{"formula": "C24H14O4", "sg": "P-1", "xc": "r²SCAN+rVV10", "average QTAIM atomic volume of C [Å^3]": 9.8, "average QTAIM atomic volume of H [Å^3]": 6.2, "average QTAIM atomic volume of O [Å^3]": 18.0}
{"formula": "Hf2TiPd9", "sg": "P4/mmm", "xc": "r²SCAN", "average QTAIM atomic volume of Hf [Å^3]": 12.3, "average QTAIM atomic volume of Ti [Å^3]": 9.8, "average QTAIM atomic volume of Pd [Å^3]": 16.8}
{"formula": "TaNiIrZn", "sg": "I-4m2", "xc": "r²SCAN", "average QTAIM atomic volume of Ta [Å^3]": 12.7, "average QTAIM atomic volume of Ni [Å^3]": 12.1, "average QTAIM atomic volume of Ir [Å^3]": 19.5, "average QTAIM atomic volume of Zn [Å^3]": 11.2}
{"formula": "CsFePO4·6H2O", "sg": "Imm2", "xc": "r²SCAN+U", "average QTAIM atomic volume of Cs [Å^3]": 40.5, "average QTAIM atomic volume of Fe [Å^3]": 9.7, "average QTAIM atomic volume of H [Å^3]": 1.6, "average QTAIM atomic volume of P [Å^3]": 2.8, "average QTAIM atomic volume of O [Å^3]": 17.5}
{"formula": "double perovskite Ca2GaNbO6", "xc": "r²SCAN", "average QTAIM atomic volume of Ca [Å^3]": 11.4, "average QTAIM atomic volume of Ga [Å^3]": 6.8, "average QTAIM atomic volume of Nb [Å^3]": 8.7, "average QTAIM atomic volume of O [Å^3]": 12.7}
{"formula": "Ti2FeAl3", "sg": "P63/mmc", "xc": "r²SCAN", "average QTAIM atomic volume of Ti [Å^3]": 12.5, "average QTAIM atomic volume of Fe [Å^3]": 24.7, "average QTAIM atomic volume of Al [Å^3]": 13.5}
{"formula": "Ca8Zn2In", "sg": "Imm2", "xc": "r²SCAN", "average QTAIM atomic volume of Ca [Å^3]": 19.8, "average QTAIM atomic volume of Zn [Å^3]": 65.0, "average QTAIM atomic volume of In [Å^3]": 68.2}
{"formula": "Rh3Pt", "sg": "Pm-3m", "xc": "r²SCAN", "average QTAIM atomic volume of Rh [Å^3]": 13.6, "average QTAIM atomic volume of Pt [Å^3]": 15.7}
{"formula": "Fr2RbSbBr6", "sg": "Fm-3m", "xc": "r²SCAN+rVV10", "average QTAIM atomic volume of Fr [Å^3]": 50.7, "average QTAIM atomic volume of Rb [Å^3]": 25.5, "average QTAIM atomic volume of Sb [Å^3]": 19.5, "average QTAIM atomic volume of Br [Å^3]": 44.7}
{"formula": "AuSbS2", "sg": "P-1", "xc": "r²SCAN+rVV10", "average QTAIM atomic volume of Au [Å^3]": 27.2, "average QTAIM atomic volume of Sb [Å^3]": 24.9, "average QTAIM atomic volume of S [Å^3]": 25.0}
{"formula": "rubidium orthoborate", "sg": "P21/c", "xc": "r²SCAN", "average QTAIM atomic volume of Rb [Å^3]": 25.5, "average QTAIM atomic volume of B [Å^3]": 1.8, "average QTAIM atomic volume of O [Å^3]": 18.6}
{"formula": "C14 HfAl2", "xc": "r²SCAN", "average QTAIM atomic volume of Hf [Å^3]": 17.5, "average QTAIM atomic volume of Al [Å^3]": 16.9}
{"formula": "HfRhPdIn", "sg": "F-43m", "xc": "r²SCAN", "average QTAIM atomic volume of Hf [Å^3]": 13.2, "average QTAIM atomic volume of Rh [Å^3]": 20.1, "average QTAIM atomic volume of Pd [Å^3]": 18.9, "average QTAIM atomic volume of In [Å^3]": 16.3}
{"formula": "discandium trisulfide", "sg": "R-3", "xc": "r²SCAN", "average QTAIM atomic volume of Sc [Å^3]": 10.1, "average QTAIM atomic volume of S [Å^3]": 29.5}
{"formula": "Mn3GaC", "sg": "Pm-3m", "xc": "r²SCAN", "average QTAIM atomic volume of Mn [Å^3]": 11.5, "average QTAIM atomic volume of Ga [Å^3]": 18.1, "average QTAIM atomic volume of C [Å^3]": 10.4}
{"formula": "C4H8Cl3MnN", "sg": "Cmc21", "xc": "r²SCAN+rVV10", "average QTAIM atomic volume of N [Å^3]": 10.8, "average QTAIM atomic volume of H [Å^3]": 5.3, "average QTAIM atomic volume of Mn [Å^3]": 11.1, "average QTAIM atomic volume of C [Å^3]": 10.9, "average QTAIM atomic volume of Cl [Å^3]": 30.1}